- bare TiC(100) surface, (dimethylamino)trimethylsilane adsorbed, lateral cell area: 1.21 nm²: transition-state theory on optB88-vdW//r2SCAN+rVV10 (remark: not checked against measurements) Arrhenius activation energy Ea,des for desorption of the intact molecule, T = 250 °C 1.00 eV, log10 of the rate coefficient for molecular desorption in s⁻¹ at 150 °C 7.2, log10 of the rate coefficient for molecular desorption in s⁻¹ at 250 °C 9.5, log10 of the rate coefficient for molecular desorption in s⁻¹ at 350 °C 11.0, log10 of the rate coefficient for molecular desorption in s⁻¹ at 450 °C 12.1
- amorphous SiO2 with 4.1 OH/nm², tricarbonyl(trimethylenemethane)ruthenium adsorbed on a full inhibitor layer of butyltrihydroxysilane (bound by Si(nBu)(OH)3 + H* → SiC4H11O2* + H2O; 2.8 per nm²), less one molecule per cell,, lateral cell area: 1.45 nm²: transition-state theory on r2SCAN+rVV10 (remark: not checked against measurements; one patch of a glass that a learned potential made; the slab has a lower form; with estimated vibrations) Arrhenius activation energy Ea,des for desorption of the intact molecule, T = 250 °C 0.54 eV, lg(A/s⁻¹) for desorption of the undissociated molecule, T = 250 °C 17.6, log10 of the rate coefficient for molecular desorption in s⁻¹ at 150 °C 11.0, log10 of the rate coefficient for molecular desorption in s⁻¹ at 250 °C 12.3
- bare Ru(0001), tetrakis(dimethylamido)hafnium adsorbed on a full inhibitor layer of thiophene (bound by thiophene → C4H4S*; 2.5 per nm²), less one molecule per cell,, 1.57 nm² cell: transition-state theory on rev-vdW-DF2//r2SCAN+rVV10 (remark: not checked against measurements; with estimated vibrations) Arrhenius activation energy Ea,des for desorption of the intact molecule, T = 250 °C 1.27 eV, log10 of the rate coefficient for molecular desorption in s⁻¹ at 150 °C 8.5, log10 of the rate coefficient for molecular desorption in s⁻¹ at 250 °C 11.4
- amorphous HfO2 with 6.7 OH/nm², methoxo(methyl)bis(methylcyclopentadienyl)hafnium adsorbed on a full inhibitor layer of trimethoxy(propyl)silane (bound by Si(nPr)(OMe)3 + H* → SiC5H13O2* + CH4O; 2.5 per nm²), less one molecule per cell,, lateral cell area: 1.19 nm²: transition-state theory on rev-vdW-DF2//r2SCAN+rVV10 (remark: not checked against measurements; one patch of a glass that a learned potential made; with estimated vibrations) Arrhenius activation energy Ea,des for desorption of the intact molecule, T = 250 °C 0.86 eV, log10 of the rate coefficient for molecular desorption in s⁻¹ at 150 °C 8.5, log10 of the rate coefficient for molecular desorption in s⁻¹ at 250 °C 10.5, log10 of the rate coefficient for molecular desorption in s⁻¹ at 350 °C 11.8
- bare Cu(111), (cyclopentadienyl)tris(dimethylamido)hafnium adsorbed on a full inhibitor layer of 2,2,6,6-tetramethyl-3,5-heptanedione (enol) (bound by Hthd → C11H19O2* + ½ H2; 1.3 per nm²), 1.48 nm² cell: transition-state theory on rev-vdW-DF2//r2SCAN+rVV10 (remark: not checked against measurements; the inhibitors move aside, over an unknown barrier; with estimated vibrations) Arrhenius activation energy Ea,des for desorption of the intact molecule, T = 250 °C 0.67 eV, log10 of the rate coefficient for molecular desorption in s⁻¹ at 150 °C 11.1, log10 of the rate coefficient for molecular desorption in s⁻¹ at 250 °C 12.6
- clean (110) surface of tungsten, octylphosphonic acid adsorbed, lateral cell area: 1.48 nm²: transition-state theory on optB88-vdW//r2SCAN+rVV10 (remark: not checked against measurements; crowded by its periodic images) Arrhenius activation energy Ea,des for desorption of the intact molecule, T = 250 °C 2.32 eV, log10 of the rate coefficient for molecular desorption in s⁻¹ at 150 °C -6.7, log10 of the rate coefficient for molecular desorption in s⁻¹ at 250 °C -1.4, log10 of the rate coefficient for molecular desorption in s⁻¹ at 350 °C 2.2, log10 of the rate coefficient for molecular desorption in s⁻¹ at 450 °C 4.7
- native copper oxide modeled as Cu2O(100) with 5.6 bridging OH nm⁻², MoCl5 adsorbed on a full inhibitor layer of acetic acid (bound by AcOH + OH* → C2H3O2* + H2O; 5.6 per nm²), less one molecule per cell,, lateral cell area: 1.43 nm²: transition-state theory on rev-vdW-DF2//r2SCAN+rVV10 (remark: not checked against measurements; with estimated vibrations) Arrhenius activation energy Ea,des for desorption of the intact molecule, T = 400 °C 0.74 eV, log10 of the rate coefficient for molecular desorption in s⁻¹ at 250 °C 10.6, log10 of the rate coefficient for molecular desorption in s⁻¹ at 400 °C 12.2, log10 of the rate coefficient for molecular desorption in s⁻¹ at 550 °C 13.1
- clean (110) surface of molybdenum, MoCl5 adsorbed on a full inhibitor layer of pinacolborane (bound by HBpin → BC6H12O2* + ½ H2; 2.6 per nm²), less one molecule per cell,, lateral cell area: 1.54 nm²: transition-state theory on rev-vdW-DF2//r2SCAN+rVV10 (remark: not checked against measurements; with estimated vibrations) Arrhenius activation energy Ea,des for desorption of the intact molecule, T = 400 °C 6.15 eV, log10 of the rate coefficient for molecular desorption in s⁻¹ at 250 °C -41.3, log10 of the rate coefficient for molecular desorption in s⁻¹ at 400 °C -28.0, log10 of the rate coefficient for molecular desorption in s⁻¹ at 550 °C -19.6